Calculated properties

OH-terminated amorphous HfO$_{2}$ (6.7 OH nm⁻²), reaction O-H* + HfCl4 → O-HfCl3* + HCl at a full inhibitor layer of dichlorodimethylsilane (bound by SiMe2Cl2 + H* → SiC2H6Cl* + HCl; 3.3 per nm²), less one molecule per cell,, 1.19 nm² cell, gas at 10 Pa; transition-state theory on optB88-vdW//r2SCAN+rVV10 (remark: not checked against measurements; one patch of a glass that a learned potential made; with estimated vibrations); log10 of the site-normalised net rate (s⁻¹) at 150 °C, parallel reactions not considered: 0.6; log10 of the site-normalised net rate (s⁻¹) at 250 °C, parallel reactions not considered: 0.3; log10 of the site-normalised net rate (s⁻¹) at 350 °C, parallel reactions not considered: 0.1